Computed values

Q: What does PBEsol give for lead at the bismuth position (PbBi) in Bi<sub>2</sub>Cs<sub>3</sub>Cl<sub>9</sub> (P321, #150) (1 out of 4)?
A: The substitution energy E<sub>sub</sub> is 0.93 eV.

Q: What does BLYP give for nickel at the vanadium position (Ni<sub>V</sub>) in VTi<sub>2</sub>CN<sub>2</sub> (I4/mmm, #139) (1 out of 5) (remark: doubtful: it includes the strain energy of another functional's geometry)?
A: The substitution energy E<sub>sub</sub> is 3.03 eV.